Calculations on ScCu3P2 in P-3m1, no. 164 with PET-OMat-S (machine-learned potential) yield a volume per atom of 14.0 A^3/atom.
Calculations on CH7Al3O in P-1 with HSE06+D3(BJ) yield a calculated direct band gap of 3.095 eV.
With r2SCAN, we obtain for PbSn2Te3 in P-3m1, no. 164 (remark: without LO-TO splitting) a highest optical phonon frequency at Γ of 131 cm^-1.
Calculations on sodium trichloride (NaCl3) in R-3m, no. 166 with vdW-DF-cx yield an E_form of -1.17 eV per atom.
Calculations on MnRuI6 in C2/m with r2SCAN+rVV10 yield a calculated E_gap of 0.00 eV.
Calculations on BeZn3Se4 in P-43m, no. 215 with PBEsol yield a volume per atom of 20.9 A^3/atom.
With PBEsol, we obtain for Ta2Ru in C2/m, no. 12 (uniaxial strain ∥ [100]: -1.2%) a volume per atom of 16.2 A^3/atom.
Calculations on Cs3RbO8 in C2, no. 5 with r2SCAN yield a volume per atom of 21.5 A^3/atom.